TlVF₂ (R3̄m); r2SCAN+U+rVV10; DOS at the Fermi level (SOC included): 0.19 per eV per atom
HfTi2Sn (P4/mmm); DFT-r2SCAN; DOS at the Fermi level (SOC included): 0.94 per eV per atom
CuAgGa₂Po₂Se₂ (C2); r2SCAN+rVV10; DOS at the Fermi level (SOC included): 0.00 per eV per atom
W₂MnNi₉ (P4/mmm); DFT-r2SCAN; DOS at the Fermi level (SOC included): 0.83 per eV per atom; cohesive energy with SOC: 4.98 eV/atom
CaLa₂In₃Te₆ (C2/m); r2SCAN+rVV10; DOS at the Fermi level (SOC included): 0.39 per eV per atom
BaPd₃Sn₂ (P6mm); DFT-r2SCAN; DOS at the Fermi level (SOC included): 0.41 per eV per atom
TiV₂W (Fm3̄m); DFT-r2SCAN; DOS at the Fermi level (SOC included): 0.94 per eV per atom; cohesive energy with SOC: 5.39 eV/atom
Ta₃CuAl₂C (Fd3̄m); DFT-r2SCAN; DOS at the Fermi level (SOC included): 0.32 per eV per atom; cohesive energy with SOC: 6.43 eV/atom
EuPdTeO₆ (P312); DFT-r2SCAN; DOS at the Fermi level (SOC included): 0.45 per eV per atom
BiRh₃Te₅ (P2/m); DFT-r2SCAN; DOS at the Fermi level (SOC included): 0.58 per eV per atom
Mg₅Pd₆Sb (Cmmm); DFT-r2SCAN; DOS at the Fermi level (SOC included): 0.37 per eV per atom
Hf₂Pt₉Sn (P4/mmm); DFT-r2SCAN; DOS at the Fermi level (SOC included): 0.17 per eV per atom